According to DFT (PBEsol), wurtzite AlN with 16.7% Mg and 16.7% Ti on the cation sublattice ((0001) layer biaxially strained by 0%, one quasi-random Al$_{32}$Mg$_{8}$Ti$_{8}$N$_{48}$ structure, one polar domain) (remark: the same calculation in r2SCAN+rVV10 missed its lab check) has a piezoelectric strain coefficient d$_{33}$,f of a clamped thin film, normal to the film plane of 8.44 pm/V. At the r²SCAN+rVV10 level, polar orthorhombic ZrO$_{2}$ (space group 29) with cation-site In at 6.25% and compensating O vacancies on 1.56% of the O sublattice (biaxially strained (+2%) (111) film, one Zr$_{30}$In$_{2}$O$_{63}$ special quasi-random supercell, monodomain state, direction 1 the long axis and direction 3 the polar axis, with P measured from fluorite) (remark: not checked against measurements) shows a piezoelectric strain coefficient d$_{33}$,f of a clamped thin film, normal to the film plane of 0.28 pm/V. According to DFT (PBEsol), polar orthorhombic (Pca21) HfO$_{2}$ with N on 3.12% of the anion sites and compensating vacancies on 1.56% of the O sites (+2% biaxially strained single-domain (111) film, Hf$_{32}$O$_{61}$N$_{2}$ cell, axes 1 and 3 along the long axis and the fluorite-referenced polarization, respectively) (remark: not checked against measurements) has a piezoelectric strain coefficient d$_{33}$,f of a clamped thin film, normal to the film plane of -0.44 pm/V. At the DFT (PBEsol) level, polar orthorhombic (Pca21) HfO2 with La on 6.25% of the cation sites and compensating vacancies on 1.56% of the O sites ((001) film at +3% biaxial strain, one quasi-random Hf30La2O63 cell, single domain, axis 1 the long one and 3 along the polarization as counted from fluorite) (remark: not checked against measurements) shows a piezoelectric strain coefficient d$_{33}$,f of a clamped thin film, normal to the film plane of -12.80 pm/V. At the DFT-LDA level, Pca2₁ Hf$_{0.5}$Zr$_{0.5}$O$_{2}$ (biaxially strained (+2%) (001) film, one Hf$_{16}$Zr$_{16}$O$_{64}$ special quasi-random supercell, monodomain state, direction 1 the long axis and direction 3 the polar axis, with P measured from fluorite) (remark: not checked against measurements) shows a piezoelectric strain coefficient d$_{33}$,f of a clamped thin film, normal to the film plane of -6.19 pm/V. According to DFT-LDA, polar orthorhombic (Pca21) HfO2 with In on 6.25% of the cation sites and compensating vacancies on 1.56% of the O sites ((001) film at +2% biaxial strain, one quasi-random Hf30In2O63 cell, single domain, axis 1 the long one and 3 along the polarization as counted from fluorite) (remark: not checked against measurements) has a piezoelectric strain coefficient d$_{33}$,f of a clamped thin film, normal to the film plane of -4.88 pm/V. According to r2SCAN meta-GGA, polar orthorhombic (Pca21) HfO2 with Y on 6.25% of the cation sites and Nb on 6.25% of the cation sites ((001) film at -2% biaxial strain, one quasi-random Hf28Y2Nb2O64 cell, single domain, axis 1 the long one and 3 along the polarization as counted from fluorite) (remark: not checked against measurements) has a piezoelectric strain coefficient d$_{33}$,f of a clamped thin film, normal to the film plane of -1.55 pm/V. At the r²SCAN+rVV10 level, Pca2₁ HfO$_{2}$ ((101) film with ε$_{xx}$ = ε$_{yy}$ = -2% in the film plane, monodomain, index 1 for the long axis, index 3 for the polarization direction relative to fluorite) (remark: not checked against measurements) shows a piezoelectric strain coefficient d$_{33}$,f of a clamped thin film, normal to the film plane of -4.83 pm/V. At the DFT (PBEsol) level, polar orthorhombic HfO$_{2}$ (space group 29) with cation-site Al at 6.25% and compensating O vacancies on 1.56% of the O sublattice (biaxially strained (0%) (111) film, one Hf$_{30}$Al$_{2}$O$_{63}$ special quasi-random supercell, monodomain state, direction 1 the long axis and direction 3 the polar axis, with P measured from fluorite) (remark: not checked against measurements) shows a piezoelectric strain coefficient d$_{33}$,f of a clamped thin film, normal to the film plane of -3.80 pm/V. According to r2SCAN meta-GGA, polar orthorhombic ZrO$_{2}$ (space group 29) with cation-site Sr at 3.12% and compensating O vacancies on 1.56% of the O sublattice (biaxially strained (-2%) (111) film, one Zr$_{31}$SrO$_{63}$ special quasi-random supercell, monodomain state, direction 1 the long axis and direction 3 the polar axis, with P measured from fluorite) (remark: not checked against measurements) has a piezoelectric strain coefficient d$_{33}$,f of a clamped thin film, normal to the film plane of -5.05 pm/V. At the r2SCAN meta-GGA level, wurtzite Al0.75Sc0.25N with La on 16.7% of the cation sites ((0001) film at -2% biaxial strain, one quasi-random Al28Sc12La8N48 cell, single domain) (remark: the same calculation in r2SCAN+rVV10 missed its lab check) shows a piezoelectric strain coefficient d$_{33}$,f of a clamped thin film, normal to the film plane of 5.71 pm/V. At the r²SCAN+rVV10 level, Al$_{0.67}$Sc$_{0.33}$N (wurtzite), Ga content 16.7% of cation sites ((0001) layer biaxially strained by +3%, one quasi-random Al$_{24}$Sc$_{16}$Ga$_{8}$N$_{48}$ structure, one polar domain) (remark: this method missed its lab check) shows a piezoelectric strain coefficient d$_{33}$,f of a clamped thin film, normal to the film plane of 21.65 pm/V.